Calculated properties

At the r2SCAN level, Pt2Mo-type MoNi2 (Immm) shows a density ρ of 9.83 g/cc, an energy relative to competing phases of 6 meV/atom, a cohesive energy of the solid of 5.02 eV/atom and a density of states at the Fermi level of 0.69 per eV per atom.

According to PBE, Co2Si3Ta2Ti (Cmcm, no. 63) has a density ρ of 9.20 g/cc, an energy relative to competing phases of 47 meV/atom, a cohesive energy of the solid of 6.35 eV/atom and a density of states at the Fermi level of 0.57 per eV per atom.

At the r²SCAN+rVV10 level, Cl7CsNb2 (P2/c, no. 13) shows a density ρ of 3.65 g/cc and a cohesive energy of the solid of 4.15 eV/atom.

According to PBE, K3Sb (P6_3/m, no. 176) has a density ρ of 1.88 g/cc, a cohesive energy of the solid of 1.71 eV/atom and a density of states at the Fermi level of 0.08 per eV per atom. Experimentally, K3Sb (hexagonal, P63/mmc) has a density of 2.35 g/cm³ (calculated density).

At the r2SCAN level, AgCuLu2Se4 (P2/m, no. 10) shows a density ρ of 7.65 g/cc, an energy relative to competing phases of 11 meV/atom and a cohesive energy of the solid of 4.55 eV/atom.

At the r2SCAN level, CuHfSi (Pnma, no. 62) shows a density ρ of 9.98 g/cc, an energy relative to competing phases of -37 meV/atom, a cohesive energy of the solid of 5.61 eV/atom and a density of states at the Fermi level of 0.39 per eV per atom.

At the r²SCAN+U level, Ca7Fe2O9 (Imm2) shows a density ρ of 3.74 g/cc and an energy relative to competing phases of 48 meV/atom.

At the r²SCAN+rVV10 level, Br5RbSn2 (I4/mcm, no. 140) shows a density ρ of 4.71 g/cc, an energy relative to competing phases of -17 meV/atom and a cohesive energy of the solid of 3.06 eV/atom.

According to r2SCAN, K4NiO4 (I-4, no. 82) has a density ρ of 2.63 g/cc, an energy relative to competing phases of 120 meV/atom and a cohesive energy of the solid of 3.35 eV/atom.

At the r2SCAN level, Cu8Ge2S9 (I-4m2, no. 119) shows a density ρ of 4.59 g/cc, an energy relative to competing phases of 144 meV/atom, a cohesive energy of the solid of 3.70 eV/atom and a density of states at the Fermi level of 0.42 per eV per atom.

At the PBE level, Eu2HfO4 (P2_1/c, no. 14) shows a density ρ of 8.47 g/cc, an energy relative to competing phases of 28 meV/atom and a cohesive energy of the solid of 6.38 eV/atom.

According to PBE, MnO4Rb3 (P2_1/m, no. 11) has a density ρ of 3.73 g/cc and a cohesive energy of the solid of 4.04 eV/atom.

According to r2SCAN, CNVW (Pmm2, no. 25) has a density ρ of 11.35 g/cc, an energy relative to competing phases of 104 meV/atom, a cohesive energy of the solid of 6.92 eV/atom and a density of states at the Fermi level of 0.13 per eV per atom.

At the r2SCAN level, LuN4Ta3 (P6_3/mmc, no. 194) shows a density ρ of 14.43 g/cc, an energy relative to competing phases of 49 meV/atom, a cohesive energy of the solid of 7.41 eV/atom and a density of states at the Fermi level of 0.019 per eV per atom.

At the PBE level, Ni6AlSe2 (I-4m2) shows a density ρ of 7.09 g/cc, an energy relative to competing phases of 140 meV/atom, a cohesive energy of the solid of 4.33 eV/atom and a density of states at the Fermi level of 0.83 per eV per atom.

According to r2SCAN, F5LiNa4 (Immm, no. 71) has a density ρ of 2.84 g/cc, an energy relative to competing phases of 31 meV/atom and a cohesive energy of the solid of 3.99 eV/atom.

According to r²SCAN+rVV10, GdBiSe3 (Pnma) has a density ρ of 7.18 g/cc, an energy relative to competing phases of 102 meV/atom and a cohesive energy of the solid of 4.19 eV/atom.

At the PBE level, BeHBO3 (P21) shows a density ρ of 2.64 g/cc, an energy relative to competing phases of 22 meV/atom and a cohesive energy of the solid of 5.79 eV/atom.

At the r²SCAN+U level, CaMoO3 (Pnma) shows a density ρ of 5.10 g/cc. In the lab, it shows a density of 5.171 g/cm³ (perovskite type, X-ray cell volume).

According to r2SCAN, MnFeNi4Ga2 (P4/mmm) has a density ρ of 8.52 g/cc, an energy relative to competing phases of 16 meV/atom, a cohesive energy of the solid of 4.33 eV/atom and a density of states at the Fermi level of 0.67 per eV per atom.

At the PBE level, RbFeO2 (I-42d) shows a density ρ of 4.17 g/cc, an energy relative to competing phases of -124 meV/atom and a cohesive energy of the solid of 4.49 eV/atom.

According to r²SCAN+rVV10, AlO6RbTi2 (Immm, no. 71) has a density ρ of 3.80 g/cc, an energy relative to competing phases of 30 meV/atom and a cohesive energy of the solid of 6.33 eV/atom.

At the PBE level, C2S2Ta3 (P-6m2, no. 187) (nonmagnetic calculation) shows a density ρ of 9.09 g/cc, a cohesive energy of the solid of 7.39 eV/atom and a density of states at the Fermi level of 0.51 per eV per atom.

According to r2SCAN, CrF6LiV (P312, no. 149) has a density ρ of 3.90 g/cc, an energy relative to competing phases of 16 meV/atom and a cohesive energy of the solid of 4.79 eV/atom.